indium zinc oxide (amorphous, 1 In per 3 Zn), Zn atom (bonded to 4 O; 3.02 Å from the defect) at an O vacancy holding two H (charge 0; as two H on metals; the missing O was bonded to 1 In and 3 Zn; nearest metals Zn at 1.9 Å, Zn at 2.1 Å, Zn at 2.2 Å, In at 2.3 Å and Zn at 3.0 Å); DFT-r2SCAN (remark: not checked against measurements; a learned potential made the glass; with the core hole its sign may differ); initial-state Zn 1s binding-energy shift (relative to its element's mean in the defect-free film) -0.20 eV; initial-state Zn 1s binding-energy shift (relative to the same atom without the defect) 0.15 eV
InP(001)-(2×2), H-covered, neutral Si atom on In's site, one H on each dimer, 1.39 nm² cell; r²SCAN+rVV10 (remark: this method missed its lab check); segregation energy from the tenth atomic layer to the second atomic layer (negative if favourable) -0.34 eV; segregation energy from the tenth atomic layer to the fourth atomic layer (negative if favourable) -0.55 eV; segregation energy from the tenth atomic layer to the sixth atomic layer (negative if favourable) -0.13 eV; segregation energy from the tenth atomic layer to the eighth atomic layer (negative if favourable) -0.11 eV
P42/nmc tetragonal Hf₀.₅Zr₀.₅O₂, Al on 6.25% of cation sites, compensating O vacancies on 1.56% of O sites, stress-free, one quasi-random Hf15Zr15Al2O63 cell; DFT-r2SCAN (remark: the same calculation in r2SCAN+rVV10 missed its lab check; the tetragonal cell has distorted in this method); energy relative to the polar Pca21 phase 13.9 meV per formula unit
gaseous VCl2, name: vanadium dichloride; r²SCAN-D4//ωB97X-D3(BJ) (remark: not checked against measurements); vertical ionization energy 9.18 eV; adiabatic ionization energy 8.86 eV; vertical electron affinity 1.41 eV; adiabatic electron affinity 1.57 eV; anion vertical detachment energy 1.83 eV
reaction Sc(Me-amd)3(g) → Sc(s) + 3 C2H4(g) + 6 HCN(g) + 9/2 H2(g), Me-amd: N,N'-dimethylacetamidinate; ωB97M(2) with measured sublimation enthalpies (remark: the same calculation in ωB97M-V missed its lab check); reaction enthalpy at 298 K 13.82 eV
hawleyite (cadmium sulfide), Cr-on-Cd substitution; DFT-r2SCAN; distance from the Cr atom to its nearest neighbour, S (charge 0) 2.39 Å; displacement of the Cr atom from the lattice site (charge 0) 0.03 Å
Si DB with Si_2O backbonding near the SiO₂/Si(001) interface, 1.2 Å into the Si from interface 1, total charge 0, reaction: Si• + H2 → Si-H + H; DFT-HSE06 (remark: one path at one site in one model; the released atom ends up bonded, not free; this method missed its lab check); energy of the initial state relative to the neutral dangling bond alone and H2 in the gas 0.13 eV; energy of the transition state relative to the neutral dangling bond alone and H2 in the gas 1.00 eV; energy of the final state relative to the neutral dangling bond alone and H2 in the gas -0.27 eV; reaction energy from separated reactants to separated products 0.90 eV
non-crystalline SiCN hydrogenated to 39 at.% H (cell formula Si₃₆N₂₂C₂₈H₅₄), one CH4 molecule, at one cell's bottleneck, in a ring of 13 Si, 10 C and 3 N atoms, centred 1.67 Å from the nearest atom of the undisturbed glass, closest contact H to H 1.75 Å; r²SCAN on r²SCAN+rVV10 geometries (remark: not checked against measurements; the glass is a bond-switching model); barrier to permeation (highest point of the easiest path through the glass, relative to the free gas) 1.03 eV; barrier to diffusion (highest point of the easiest path through the glass, relative to the lowest site) 1.08 eV
α-PbO₂ form of TiO₂ co-doped on the Ti sublattice with 2 In and 1 W per 8 formula units, lowest arrangement found, stress-free; HSE06 on r²SCAN+rVV10 geometries (remark: the same calculation in r2SCAN+rVV10 missed its lab check; these methods wrongly put other TiO2 phases below rutile; the α-PbO2-type cell's phonons weren't tested); energy relative to the rutile phase -59.1 meV per formula unit
aqueous cleavage of the Ti-N bond of Ti(NH2)3-NHTi(NH2)3 (a cluster model of a nitrogen-rich nitride of Ti) by OH⁻, 3 further explicit waters, etchant at 1 mol/L, hydrolysis; r²SCAN-D4/SMD//B3LYP-D4 (remark: this method missed its lab check; includes the metal's uptake of water; the metal may hold too few waters; forms with a further bridge, which can be much lower, were left out); Gibbs energy of the reactant complex relative to the separated reactants (25 °C) -309.8 kJ/mol; Gibbs energy of the transition state relative to the separated reactants (Ti-N breaks, 25 °C) -281.6 kJ/mol; Gibbs energy of the product complex relative to the separated reactants (25 °C) -301.1 kJ/mol
bare Mo(110) surface, C atom (in C6H18HfN3; bonded to 3 H and N; C-N 1.47 Å; one of 5 alike) of the adsorbed product of the step Hf(NMe2)4 → Hf(NMe2)3* + NMe2*, coverage 0.89 per nm²; r²SCAN on r²SCAN+rVV10 geometries (remark: the product may have lower forms); Bader charge of C (ground state) 0.26 e; Bader charge of C (with the core hole, counting its charge) -0.80 e; adsorbate's gain of Bader electrons with the core hole (which overstates the charge transfer) 0.60; range of the initial-state C 1s shifts over the like atoms (highest less lowest) 0.44 eV
zinc blende GaN with compensating cation and N vacancies on 4.17% and 4.17% of their respective sites, stress-free, Ga46N46 cell; r²SCAN+rVV10; volume per cation site 22.81 Å³
gaseous Ge(OH), name: hydroxogermanium; CCSD(T)//ωB97X-D3(BJ) (remark: not checked against measurements); vertical ionization energy 7.13 eV; adiabatic ionization energy 6.87 eV; vertical electron affinity 0.50 eV; adiabatic electron affinity 0.61 eV; anion vertical detachment energy 0.72 eV
amorphous-phase InGaZnO₄, Ga atom (bonded to 4 O; 3.03 Å from the defect) at interstitial H (charge -1; as H on metal; nearest metals In at 1.8 Å, Zn at 2.0 Å, Ga at 2.9 Å, Ga at 3.0 Å and Ga at 3.2 Å); HSE06 on r²SCAN geometries (remark: such values missed their lab check; a learned potential made the glass; usually not the lowest form at this charge; includes a lasting rearrangement of the glass); quadrupole coupling C_Q of ⁷¹Ga -13.6 MHz
isolated neutral F–Bi diatomic system, lowest electronic state found, the interaction energy over the bare nuclei's repulsion; scalar-relativistic r²SCAN (remark: not checked against measurements; lacks spin-orbit coupling, which matters here); screening function (0.9 Å apart) 0.0125; screening function (1 Å apart) 0.00872; screening function (1.1 Å apart) 0.00583; screening function (1.2 Å apart) 0.00372; screening function (1.3 Å apart) 0.00223; screening function (1.4 Å apart) 0.00119
gaseous GaMe2(NSi2H6), name: (disilylamido)dimethylgallium; binary-encounter-Bethe (BEB) theory on Hartree-Fock orbitals with an ωB97M-V threshold (remark: not checked against measurements); peak total electron-impact ionization cross section 18.6 Å²; electron energy at the peak of the ionization cross section 70 eV
ruthenium (P6₃/mmc), V substituting for Ru at the unstable stacking fault for 1/3[1-100] slip on (0001); RPBE on r²SCAN geometries (remark: not checked against measurements; the reference site may not be converged); segregation energy (on the site nearest the fault plane, negative if bound) -0.106 eV
Si dangling bond backed by two C and one N near the nitrided SiO₂/4H-SiC(11-20) interface, 0.7 Å into the 4H-SiC from interface 1; DFT-HSE06 (remark: one site in one model; this method failed its lab check); vertical level above valence band of 4H-SiC (charge +1 to 0) 2.39 eV; relaxation energy after the vertical transition (charge +1 to 0) 1.00 eV; vertical level above valence band of 4H-SiC (charge 0 to +1) 0.39 eV; relaxation energy after the vertical transition (charge 0 to +1) 1.00 eV; mass-weighted displacement ΔQ between the charge states (+1/0) 1.9 amu^½ Å
Pca2_1 Hf₀.₅Zr₀.₅O₂:Si with 3.12% Si on the cation sublattice and 3.12% uncompensated O vacancies on the O sublattice, stress-free, one quasi-random Zr16Hf15SiO62 cell; r²SCAN+rVV10; volume per cation site 33.39 Å³; mean polar displacement of the anions from their fluorite sites 0.260 Å
the aqueous cleavage of the Si-N bond of Si(NH2)(OH)2-NH2 (a cluster model of silicon nitride) by HF with H3O⁺, 3 further explicit waters, etchant at 1 mol/L, its parts already together, associative path; LC-ωPBE-D3(BJ)/SMD//B3LYP-D4 (remark: this method missed its lab check; ωB97M-V's Si-N barriers are far below those from measured etch rates); Gibbs energy barrier at 25 °C (largest rise from the reactants or any minimum reached first) 53.2 kJ/mol; log10 of the Eyring rate per bond in s⁻¹ (25 °C, 1 mol/L of preassociated etchant) 3.5
chain-C6 adsorbed on Al-terminated RuAl(100), chain-C6: a chain of bare carbon atoms; rev-vdW-DF2 (remark: this method missed its lab check); formation energy (against CH4(g) and H2(g)) 11.48 eV
indium zinc oxide (amorphous, 5 In per 1 Zn), O atom (bonded to 4 In; 2.82 Å from the defect) at interstitial H (charge +1; as a hydroxyl; nearest metals In at 2.5 Å, In at 2.6 Å, In at 2.7 Å, In at 2.9 Å and In at 3.0 Å); HSE06 on r²SCAN geometries (remark: such values missed their lab check; a learned potential made the glass); quadrupole coupling C_Q of ¹⁷O 3.77 MHz
reaction Pt(PF3)4(g) + SiH3N(CH3)2(g) → PtSi(s) + HN(CH3)2(g) + 4 PF3(g) + H2(g); ωB97M(2) with measured sublimation enthalpies and rev-vdW-DF2's formation energy of the solid (remark: the same calculation in ωB97M-V missed its lab check); reaction enthalpy at 298 K 0.77 eV
amorphous Al2O3 with 7.2 OH per nm², N atom (bonded to 2 H and N, and to Al of the surface) of intact adsorbed N2H4, coverage 0.90 per nm²; HSE06 ΔSCF on r²SCAN+rVV10 geometries (remark: not checked against measurements; one small patch, and a learned potential made the glass; the surface is metastable, as it has a lower form); core-level N 1s binding-energy shift (relative to N bonded to 2 H and N in gaseous N2H4) 1.13 eV
monoclinic hafnium oxide (P2₁/c), B-on-Hf substitution, charge 0, spin 1/2, about C1 symmetry; DFT-HSE06; net spin on all the B atoms 0.00 electrons; net spin on all the Hf atoms -0.03 electrons; net spin on all the O atoms 1.03 electrons
aqueous cleavage of the P-O bond of [PH(O)2-OCH2CH3]⁻ by OH⁻, 3 further explicit waters, etchant at 1 mol/L, associative path; ωB97M-V/SMD//B3LYP-D4 (remark: this method missed its lab check; continuum solvation is poor at so high a charge); Gibbs energy barrier at 25 °C (largest rise from the reactants or any minimum reached first) 117.1 kJ/mol; log10 of the Eyring rate per bond in s⁻¹ (25 °C, 1 mol/L of etchant) -7.7; log10 of the second-order Eyring rate constant per bond in L mol⁻¹ s⁻¹ (25 °C, dilute limit) -7.7
one Pt atom on suspended single-layer 1H-MoSe₂ with two adjacent Se2 double vacancies, each an empty column; r²SCAN+rVV10 (remark: not checked against measurements; leaving the opening costs more); barrier to pass through the sheet from where it lands 0.23 eV
elementary step SiBrCH₃* + * → CH₃* + SiBr* on Si-terminated TaSi₂(10-12); optB88-vdW//rev-vdW-DF2 (remark: the same calculation in rev-vdW-DF2 missed its lab check; a lower path, on which other bonds change too, may exist); activation barrier from the adsorbed reactant 1.34 eV
one hafnium atom incorporated on the aluminum sublattice of IrAl at 2.2 Å below the Al/Ir-terminated (110) face; rev-vdW-DF2 (remark: this method missed its lab check on pure metals); substitution energy (Hf taken from solid Hf, Al returned to solid Al) -0.09 eV; segregation energy (from the like site 4.4 Å deep, negative if this site is favored) -0.33 eV
a-InGaZnO (In:Ga:Zn = 2:1:1), O atom (bonded to 1 In, 1 Ga and 2 Zn; 2.73 Å from the defect) at an O vacancy holding two H (charge 0; as two H on metals; the missing O was bonded to 2 In and 2 Zn; nearest metals Zn at 2.0 Å, In at 2.1 Å, In at 2.2 Å, Zn at 2.5 Å and Zn at 3.4 Å); HSE06 on r²SCAN geometries (remark: such values missed their lab check; a learned potential made the glass); quadrupole coupling C_Q of ¹⁷O 1.90 MHz
reaction [Ti(OH)₄(H₂O)₂] + C₄H₇NO₄ ⇌ [Ti(C₄H₅NO₄)(OH)₂(H₂O)] + 3 H₂O in aqueous solution, ligand, in any protonation state: iminodiacetate; PBE0-D3(BJ)/SMD//B3LYP-D4 with 12 explicit outer waters (remark: not checked against measurements, and ωB97M-V/SMD's mean absolute error on binding constants is 1.8 log units); log10 of the equilibrium constant at 25 °C 15.0
gas-phase reaction [BiI3]2 → 2 BiI3; PBE0-D3(BJ) (remark: not checked against measurements); dissociation enthalpy at 298 K 54.2 kJ/mol; reaction entropy at 298 K and 1 bar 178 J/(mol K)